Formula  Symmetry  Method  Remark  Calculated Eg [eV]
K2AgIrCl6  P-3m1  SCAN  -  2.35
CaSn3Se4  Pm-3m  HSE06  doubtful: the run may have ended in a false, metastable or unconverged electronic or spin state  0.21